According to DFT-r2SCAN, Co2SiGe [Cm] has a mass density of 7.436 g/cc, an avg. NN distance rNN of 2.337 Å, a unit-cell parameter a of 11.18 Å, a unit cell dimension b of 3.680 Å, a unit-cell edge length c of 4.831 Å and a cell angle beta (conventional cell) of 100.8 degrees.
At the DFT-PBEsol level, CsFe2Sb2 [I4/mmm] (remark: doubtful: the cells may differ in a second way, such as a distortion that only some of them made, so their differences needn't come from the stated change) shows a mass density of 6.744 g/cc, an avg. NN distance rNN of 2.772 Å and a mean bond length at the Sb site for 4-fold coordination of 2.575 Å.